DFT results

[vdW-DF-cx] SbVS4 [P-6m2], spins ferromagnetic: DOS near EF (about ±0.4 eV) = 0.529 states/eV per atom, spin polarisation near the Fermi level = -16.52 %, largest atomic spin magnetic moment = 0.753 μB
[LAK] TiMo4Cr3N8 [#156]: DOS near EF (about ±0.4 eV) = 0.530 states/eV per atom
[LAK] TaWO4 [P-421m], -3% uniaxial strain along [100]: DOS near EF (about ±0.4 eV) = 0.335 states/eV per atom
[LAK] Si3C2Ge [#156], at 4.5 GPa: DOS near EF (about ±0.4 eV) = 0.183 states/eV per atom
[r²SCAN+rVV10+SOC] Hf3Mo3C2N4 [#164]: DOS near EF (about ±0.4 eV) = 0.420 states/eV per atom
[TPSS] In3AlB2N6 [#8]: DOS near EF (about ±0.4 eV) = 0.060 states/eV per atom
[DFT (r2SCAN)] Sn2Si4CGe5 [#8], at 6 GPa: DOS near EF (about ±0.4 eV) = 0.100 states/eV per atom
[DFT (PBEsol)] In5Al2N5Sb2 [#160]: DOS near EF (about ±0.4 eV) = 0.231 states/eV per atom
[DFT (PBE)] TiSn3Te8 [#164]: DOS near EF (about ±0.4 eV) = 0.613 states/eV per atom
[DFT (r2SCAN)] pentlandite Co9S8, +1% equibiaxial strain in (001): DOS near EF (about ±0.4 eV) = 0.428 states/eV per atom, ΔE vs. the undeformed cell = 2.080 meV/atom, mean in-plane stress σ∥ (positive = tensile) = 2.597 GPa
[DFT (LDA)] MnZn3 [P4/mmm], +0.8% biaxial strain in the (001) plane: DOS near EF (about ±0.4 eV) = 0.465 states/eV per atom, largest atomic spin magnetic moment = 2.625 μB [measured: unstrained MnZn3 (α): ordered moment = 2.5 μB (for Mn, neutron diffraction)]
[r²SCAN+rVV10] Ta3VSe10 [#8]: DOS near EF (about ±0.4 eV) = 0.456 states/eV per atom
[DFT (PBEsol)] MnOTe [#44], -1% equibiaxial strain in (001): DOS near EF (about ±0.4 eV) = 0.461 states/eV per atom, largest atomic spin magnetic moment = 2.828 μB, ΔE vs. the undeformed cell = 1.187 meV/atom, mean in-plane stress σ∥ (positive = tensile) = -0.919 GPa
[LAK] In3Ga2SbN6 [P3m1], on the lattice of In3Ga2AlN6: DOS near EF (about ±0.4 eV) = 0.147 states/eV per atom
[DFT (PBE)] RuW2NbO8 [Cmmm], +3% uniaxial strain along [001] (remark: doubtful): DOS near EF (about ±0.4 eV) = 0.336 states/eV per atom
[DFT (PBEsol)] WIr3O8 [#12], -0.75% equibiaxial strain in (100): DOS near EF (about ±0.4 eV) = 0.413 states/eV per atom